| Compound | Functional | Distance to the nearest Ag atom (at its lowest site) [Å] | Height above the clean surface's outermost atom (at its lowest site) [Å] | Bader charge (at its lowest site) [e] | Magnitude of its Hirshfeld spin moment (at its lowest site) [μB] | Energy in the hcp hollow less that in the fcc hollow [eV] |
|---|---|---|---|---|---|---|
| single Pt adatom on 3% biaxially tensile-strained Ag(111) | r2SCAN+rVV10 | 2.60 | 1.80 | -0.45 | 0.00 | 0.054 |